KLaSe2 in R-3m was studied in r2SCAN+rVV10, where its mass density equals 4.38 g/cm^3, its energy relative to competing phases equals -104 meV per atom and its cohesive energy Ec equals 4.74 eV per atom.

Within r2SCAN meta-GGA, hexagonal Zr2Cu3Al in P63/mmc (without spin polarization) is found to have a mass density of 7.09 g/cm^3, a cohesive energy Ec of 4.72 eV per atom and a DOS at the Fermi level of 0.666 per eV per atom.

Within r2SCAN+rVV10, orthorhombic RuOF3 in Immm is found to have a mass density of 5.03 g/cm^3, a cohesive energy Ec of 4.08 eV per atom and a DOS at the Fermi level of 0.07 per eV per atom.

Within r2SCAN+rVV10, monoclinic RbPd3As2 in C2/m is found to have a mass density of 7.36 g/cm^3, an energy relative to competing phases of 35 meV per atom, a cohesive energy Ec of 3.83 eV per atom and a DOS at the Fermi level of 0.41 per eV per atom.

Within r2SCAN meta-GGA, orthorhombic La2Rh3Sn5 in Ibam is found to have a mass density of 8.61 g/cm^3, an energy relative to competing phases of -16 meV per atom, a cohesive energy Ec of 4.84 eV per atom and a DOS at the Fermi level of 0.48 per eV per atom.

tetragonal Pt5AuO8 in P-4m2 was studied in r2SCAN meta-GGA, where its mass density equals 12.18 g/cm^3, its energy relative to competing phases equals 69 meV per atom, its cohesive energy Ec equals 4.38 eV per atom and its DOS at the Fermi level equals 0.52 per eV per atom.

Within r2SCAN+U, monoclinic NaFe2F6 in Pc is found to have a mass density of 3.59 g/cm^3 and an energy relative to competing phases of 16 meV per atom.

Within HSE06 hybrid DFT, Tb5O4(SeO3)2Cl3 in C2/m is found to have a mass density of 6.15 g/cm^3 and an energy relative to competing phases of 7 meV per atom.

cubic Cr2RhO4 in Fd-3m was studied in r2SCAN+U, where its mass density equals 5.80 g/cm^3 and its energy relative to competing phases equals 185 meV per atom.

Within r2SCAN+rVV10, BiHgO2Br in C2/c is found to have a mass density of 8.46 g/cm^3, an energy relative to competing phases of 22 meV per atom and a cohesive energy Ec of 3.03 eV per atom.

orthorhombic V3BeN in Cmcm was studied in r2SCAN meta-GGA, where its mass density equals 5.60 g/cm^3, its energy relative to competing phases equals -18 meV per atom, its cohesive energy Ec equals 5.27 eV per atom and its DOS at the Fermi level equals 0.47 per eV per atom.

As measured, Cs2S (Pnma) has a density of 4.19 g/cm³ (direct density measurement) and a cohesive energy of 191 kcal/mol, or 2.76 eV per atom (298 K). Within DFT (PBE), cubic Cs2S in Fm-3m is found to have a mass density of 3.56 g/cm^3, an energy relative to competing phases of -174 meV per atom and a cohesive energy Ec of 2.52 eV per atom.